Relaxed structures from a DFT study of these cases:
- interstitial P in OsAl (Pm-3m)
- a neutral Al vacancy in OsAl (Pm-3m); reconstructed, with one Os atom moved from its own site to a site of Al
- P trapped at a vacancy of Al in OsAl (Pm-3m)
- a neutral Os vacancy in OsAl (Pm-3m)
- P trapped at a vacancy of Os in OsAl (Pm-3m)
- P migration by the interstitial mechanism in OsAl (Pm-3m)

They can include metastable forms, forms that only their symmetry keeps from distorting, and reference structures, such as a clean host or a free molecule. Many lattices were held, and may come from another functional. Learned potentials proposed many of the starting structures, and made any amorphous part.

A supercell (54 Al, 54 Os and 1 P atoms), relaxed in r2SCAN:
109
Lattice="8.9931 0 8.9931 0 8.9931 8.9931 0 -8.9931 8.9931" pbc="T T T"
Al 1.499 -1.528 4.515
Al 1.499 1.45 4.503
Os 0.003 -5.995 6.013
Os 3.001 0.002 5.997
Os 0.003 2.998 5.979
Al 1.498 -4.448 7.489
Al 1.498 -1.47 7.476
Al 4.528 -1.468 7.464
Al 1.499 1.509 7.487
Al 4.499 1.518 7.492
Al 1.499 4.487 7.487
Os 3.061 -2.92 8.928
Os 3.015 0.024 8.976
Os 5.994 0.001 8.99
Os 0 2.998 8.995
Os 2.997 2.998 8.995
Al 1.5 -8.139 10.492
P 1.496 -5.996 10.493
Al 4.503 -4.448 10.492
Al 1.5 -3.852 10.493
Al 4.514 -1.471 10.492
Al 7.477 -1.526 10.493
Al 1.498 -1.36 10.492
Al 1.499 1.5 10.492
Al 4.505 1.506 10.492
Al 7.488 1.451 10.493
Al 1.499 4.496 10.493
Al 4.505 4.49 10.492
Al 1.499 7.355 10.493
Os 3.05 -5.995 12.047
Os 5.98 -5.995 11.987
Os 5.997 -2.998 11.994
Os 8.976 -3.022 12.008
Os 3.015 0.024 12.008
Os 5.994 0.001 11.995
Os 0 2.998 11.989
Os 2.997 2.998 11.99
Os 6.01 2.998 11.987
Os 8.939 2.998 12.049
Os 3.015 5.971 12.008
Os 5.994 5.995 11.995
Os 3.061 -2.92 12.057
Os 8.93 -0.077 12.057
Os 3.062 8.916 12.057
Al 4.525 -7.516 13.515
Al 4.525 -4.474 13.515
Al 7.491 -4.515 13.492
Al 1.499 -4.447 13.497
Al 1.499 -1.47 13.508
Al 4.528 -1.468 13.521
Al 7.462 -1.529 13.521
Al 1.499 1.509 13.498
Al 4.499 1.518 13.493
Al 7.465 1.477 13.516
Al 1.499 4.487 13.498
Al 4.499 4.478 13.493
Al 7.465 4.519 13.516
Al 4.528 7.463 13.521
Os 5.995 -8.982 14.989
Os 2.994 -5.995 14.971
Os 5.995 -5.995 14.989
Os 3.001 -3 14.99
Os 5.995 -3.008 14.989
Os 8.99 -3 14.987
Os 3.001 0.002 14.988
Os 5.995 0.011 14.989
Os 8.99 0.003 14.991
Os 2.994 2.998 15.007
Os 5.995 2.998 14.989
Os 3.001 5.993 14.988
Os 5.995 5.984 14.99
Os 8.99 5.993 14.991
Al 7.465 -7.516 16.462
Al 4.499 -4.515 16.485
Al 7.465 -4.474 16.462
Al 1.499 -1.528 16.47
Al 4.528 -1.53 16.457
Al 7.462 -1.468 16.457
Al 1.498 1.45 16.481
Al 4.525 1.477 16.463
Al 7.491 1.518 16.485
Al 4.525 4.519 16.463
Al 7.492 4.478 16.486
Al 7.462 7.464 16.457
Os 8.939 -5.996 17.929
Os 8.929 -2.921 17.921
Os 3.062 -0.077 17.921
Os 3.05 2.998 17.93
Os 8.93 8.916 17.921
Os 6.01 -5.995 17.991
Os 3.015 -3.022 17.97
Os 5.994 -2.999 17.983
Os 5.997 0.001 17.983
Os 8.976 0.024 17.97
Os 5.98 2.998 17.991
Os 5.997 5.995 17.984
Os 8.976 5.971 17.97
Al 7.488 -4.448 19.485
Al 4.514 -1.526 19.486
Al 7.477 -1.472 19.485
Al 4.503 1.451 19.486
Al 7.485 1.505 19.485
Al 7.486 4.49 19.486
Os 5.997 0.001 20.988
Os 8.976 0.024 21.001
Os 8.929 -2.921 21.05
Al 7.462 -1.468 22.514
Al 7.491 1.518 22.486
Os 8.99 0.002 23.981

A supercell (53 Al, 54 Os and 1 P atoms), relaxed in r2SCAN:
108
Lattice="8.9931 0 8.9931 0 8.9931 8.9931 0 -8.9931 8.9931" pbc="T T T"
Os 0.056 0.055 3.051
Os 2.943 0.055 3.051
Os 0.056 2.943 3.051
Al 1.499 -1.577 4.497
P 1.5 1.498 4.498
Os 0.055 0.055 5.943
Os 2.943 0.055 5.943
Os 0.056 2.942 5.943
Os 2.944 2.943 5.944
Os 0.002 -5.996 5.996
Os 3.005 -2.995 6.002
Os 5.994 -0.007 6.002
Al 1.5 -4.496 7.494
Al 1.499 -1.492 7.486
Al 4.49 -1.492 7.484
Al 4.49 1.498 7.486
Al 1.499 4.489 7.486
Al 1.5 1.498 7.571
Os 3.006 -5.988 8.996
Os 0 -2.998 8.994
Os 2.999 -2.998 8.994
Os 5.996 -2.998 8.994
Os 3.006 -0.008 8.992
Os 5.996 0 8.994
Os 8.986 -0.007 8.996
Os 3.006 3.005 8.992
Os 5.996 2.998 8.994
Os 0 5.995 8.994
Os 2.999 5.995 8.994
Al 1.499 -7.495 10.417
Al 1.5 -4.504 10.501
Al 4.49 -4.504 10.504
Al 1.499 -1.5 10.493
Al 4.501 -1.502 10.492
Al 7.502 -1.491 10.504
Al 1.499 1.499 10.49
Al 4.498 1.498 10.493
Al 7.502 1.499 10.501
Al 1.499 4.497 10.493
Al 4.501 4.5 10.492
Al 1.5 7.501 10.502
Os 2.943 -6.051 12.044
Os 5.994 -5.989 11.985
Os 3.005 -3 11.985
Os 5.996 -2.998 11.996
Os 8.987 -2.995 11.985
Os 0.002 0.001 11.991
Os 2.997 0.001 11.991
Os 5.998 -0.007 11.985
Os 0.002 2.997 11.991
Os 2.998 2.996 11.991
Os 5.999 3.004 11.985
Os 3.005 5.997 11.985
Os 5.996 5.995 11.996
Al 4.575 -7.495 13.491
Al 4.488 -4.506 13.49
Al 7.496 -4.498 13.49
Al 1.5 -4.419 13.49
Al 1.5 -1.501 13.49
Al 4.496 -1.497 13.49
Al 7.504 -1.49 13.49
Al 1.499 1.499 13.49
Al 4.5 1.499 13.49
Al 7.416 1.499 13.49
Al 1.5 4.499 13.49
Al 4.496 4.495 13.49
Al 7.504 4.487 13.491
Al 4.488 7.503 13.49
Os 5.994 -5.989 14.995
Os 3.005 -3 14.995
Os 5.996 -2.998 14.985
Os 8.987 -2.996 14.995
Os 0.002 0.001 14.989
Os 2.997 0.001 14.989
Os 5.998 -0.007 14.995
Os 2.998 2.997 14.99
Os 5.998 3.004 14.995
Os 5.996 5.995 14.985
Os 8.987 5.993 14.995
Al 7.494 -7.494 16.487
Al 4.49 -4.504 16.477
Al 7.491 -4.493 16.489
Al 1.5 -1.5 16.487
Al 4.501 -1.502 16.489
Al 7.502 -1.492 16.477
Al 1.499 1.499 16.49
Al 4.498 1.499 16.487
Al 7.502 1.499 16.479
Al 4.501 4.5 16.489
Al 7.503 4.489 16.477
Al 7.491 7.491 16.489
Os 8.987 -5.988 17.989
Os 5.996 -2.998 17.987
Os 3.006 -0.007 17.989
Os 5.996 -0.001 17.987
Os 8.986 -0.008 17.985
Os 5.996 2.998 17.987
Os 8.987 3.005 17.985
Al 7.503 -4.504 19.497
Al 4.49 -1.492 19.497
Al 7.491 -1.503 19.485
Al 4.49 1.498 19.495
Al 7.494 1.499 19.487
Al 7.491 4.5 19.485
Os 8.987 -3 20.979
Os 5.994 -0.007 20.979
Al 7.497 -1.497 22.483
Al 7.493 1.499 22.483

A supercell (54 Al, 53 Os and 1 P atoms), relaxed in r2SCAN:
108
Lattice="8.9931 0 8.9931 0 8.9931 8.9931 0 -8.9931 8.9931" pbc="T T T"
Al 1.508 -1.486 4.479
Al 1.491 1.491 4.475
Os 0.008 -2.985 5.988
Os 2.999 -2.985 5.995
Os 2.998 0.009 5.992
Os 0.009 2.998 5.992
Os 2.983 2.983 6.012
Al 1.513 -4.48 7.486
Al 1.498 -1.487 7.498
Al 4.512 -1.485 7.494
Al 1.488 1.488 7.511
Al 4.515 1.488 7.511
Al 1.488 4.515 7.511
Os 3.001 -2.983 8.984
Os 3.007 -0.004 8.995
Os 6.103 -0.021 9.013
Os 2.998 2.998 8.984
P 8.758 -0.232 9.223
Al 1.535 -7.458 10.502
Al 1.528 -4.479 10.492
Al 4.482 -4.511 10.463
Al 1.508 -1.499 10.489
Al 4.506 -1.503 10.489
Al 1.501 1.501 10.477
Al 4.511 1.506 10.471
Al 1.505 4.511 10.47
Al 4.498 4.499 10.463
Al 7.35 -1.643 10.629
Al 7.428 1.592 10.551
Al 1.592 7.429 10.55
Os 8.974 -0.019 11.89
Os 0.012 -5.989 11.962
Os 3.003 -5.99 11.999
Os 5.992 -5.981 11.992
Os 5.939 -3.054 12.047
Os 0.008 -2.993 11.987
Os 3.012 -3.001 11.992
Os -0.001 -0.001 11.993
Os 3.004 0.008 11.98
Os 5.986 0.013 12.001
Os 0.008 3.004 11.98
Os 3.001 3.001 11.975
Os 5.969 3.02 12.015
Os 0.013 5.986 12.001
Os 3.02 5.969 12.015
Os 5.982 5.982 12.002
Al 4.496 -7.49 13.49
Al 1.503 -4.497 13.49
Al 4.467 -4.526 13.52
Al 7.511 -4.513 13.506
Al 1.532 -1.511 13.471
Al 4.48 -1.482 13.506
Al 7.49 -1.503 13.478
Al 1.519 1.519 13.473
Al 4.483 1.504 13.503
Al 7.507 1.508 13.472
Al 1.503 4.483 13.503
Al 4.479 4.479 13.507
Al 7.511 4.497 13.489
Al 4.496 7.51 13.489
Os 5.985 -5.992 14.987
Os 0.011 -2.966 14.983
Os 3.001 -3.007 14.987
Os 5.994 -3 14.976
Os 2.971 0.01 15.012
Os 6.008 0.008 14.981
Os 8.991 -0.002 14.975
Os 0.01 2.97 15.012
Os 2.995 2.995 14.995
Os 6.008 2.999 14.987
Os 5.97 5.97 14.966
Al 7.427 7.427 16.402
Al 7.478 -7.458 16.46
Al 4.498 -4.495 16.496
Al 7.487 -4.48 16.466
Al 1.535 -1.515 16.461
Al 4.514 -1.506 16.466
Al 7.496 -1.497 16.482
Al 1.503 1.502 16.493
Al 4.513 1.513 16.479
Al 7.506 1.499 16.491
Al 4.485 4.485 16.495
Al 7.508 4.512 16.486
Os 6.023 -5.991 17.975
Os 8.989 -5.943 17.991
Os 3.003 -2.97 17.975
Os 6.006 -2.988 17.978
Os 8.992 -2.991 17.987
Os 3.051 -0.004 17.991
Os 6.002 -0.001 17.987
Os 8.981 -0.012 18.003
Os 2.975 2.975 17.976
Os 6.011 3.001 17.977
Os 8.989 3.007 17.988
Os 5.986 5.986 17.974
Os 8.972 6.102 18.006
Al 7.472 -4.478 19.499
Al 4.516 -1.521 19.499
Al 7.487 -1.506 19.49
Al 4.515 1.528 19.485
Al 7.494 1.508 19.483
Al 7.49 4.506 19.482
Os 3.004 0.011 20.955
Os 6 0.008 20.98
Al 7.47 -1.524 22.463
Al 7.482 1.532 22.465
Os 8.99 -0.003 23.919
Os 6.027 0.011 23.976

A supercell (54 Al, 53 Os and 1 P atoms), relaxed in r2SCAN:
108
Lattice="8.9931 0 8.9931 0 8.9931 8.9931 0 -8.9931 8.9931" pbc="T T T"
Os 0.007 -2.998 3.005
Os 2.999 -0.006 3.005
Al 1.488 -1.487 4.479
Al 1.488 1.494 4.478
Os -0.001 -2.991 5.999
Os 2.993 -2.992 6.002
Os 0.006 -0.005 6.013
Os 2.992 0.002 6
Os 0.009 2.998 5.998
Os 2.998 2.993 5.997
Al 1.488 -4.508 7.512
Al 1.504 -1.503 7.5
Al 4.51 -1.487 7.512
Al 1.502 1.501 7.501
Al 4.514 1.492 7.512
Al 1.505 4.502 7.496
Os 2.997 -5.991 8.987
Os 0.005 -2.989 8.989
Os 2.993 -2.992 8.997
Os 5.992 -2.997 8.987
Os 2.99 -0.004 8.989
Al 8.951 0.043 9.039
Os 0 2.991 8.994
Os 2.995 2.997 8.986
Os 6.036 2.958 9.038
Os 0.008 6.031 8.986
Os 3 5.994 8.996
Os 6.15 0.062 9.056
Al 1.627 -7.442 10.542
Al 1.487 -4.514 10.483
Al 4.497 -4.497 10.481
Al 7.443 -1.627 10.542
Al 1.5 -1.499 10.488
Al 4.515 -1.486 10.482
Al 1.504 1.503 10.49
Al 4.43 1.498 10.486
Al 1.502 4.498 10.49
Al 4.501 4.493 10.482
Al 1.552 7.441 10.545
P 7.372 1.622 10.601
Os 8.931 0.063 11.849
Os 3.01 -5.971 12.014
Os 5.995 -5.994 11.991
Os 0.007 -2.995 11.992
Os 2.998 -2.997 11.982
Os 5.972 -3.009 12.014
Os 2.995 -0.007 11.991
Os 6.038 0.047 11.953
Os 0.001 2.994 11.987
Os 3.002 3.004 11.997
Os 6.017 2.977 11.972
Os 8.946 2.956 11.953
Os 3.012 5.982 12.006
Os 5.989 5.992 11.997
Al 4.497 -7.498 13.489
Al 1.49 -4.5 13.482
Al 4.493 -4.492 13.491
Al 7.498 -4.496 13.489
Al 1.506 -1.506 13.492
Al 4.501 -1.489 13.482
Al 7.5 -1.487 13.471
Al 1.504 1.502 13.49
Al 4.5 1.494 13.485
Al 1.5 4.501 13.492
Al 4.493 4.501 13.49
Al 7.5 4.494 13.485
Al 4.493 7.494 13.492
Al 7.496 1.497 13.556
Os 5.971 -5.971 14.977
Os 0.001 -2.999 14.986
Os 3.015 -3.015 14.973
Os 6.001 -2.997 14.99
Os 0.008 -0.007 15.013
Os 2.999 0 14.986
Os 5.996 -0.008 14.991
Os 0.007 3.003 14.987
Os 3.012 3.015 14.976
Os 5.988 3.005 14.986
Os 5.979 5.982 14.975
Os 5.991 8.987 14.986
Al 7.442 -7.442 16.366
Al 1.553 -1.553 16.44
Al 1.552 1.555 16.44
Al 7.439 7.441 16.44
Al 4.501 -4.5 16.506
Al 7.502 -4.513 16.505
Al 4.492 -1.505 16.489
Al 7.492 -1.501 16.494
Al 4.495 1.501 16.49
Al 7.49 1.504 16.49
Al 4.492 4.502 16.497
Al 7.493 4.499 16.49
Os 8.932 -6.148 18.05
Os 5.996 -2.994 17.98
Os 2.963 -0.007 17.979
Os 6.003 0.001 17.987
Os 8.989 0.005 17.99
Os 6 2.994 17.985
Al 7.496 -4.429 19.48
Al 4.495 -1.502 19.483
Al 7.491 -1.503 19.484
Al 4.495 1.502 19.483
Al 7.491 1.503 19.483
Al 7.492 4.499 19.483
Os 6 0 20.98
Os 8.992 0.002 20.971
Al 7.491 -1.504 22.483
Al 7.491 1.503 22.484
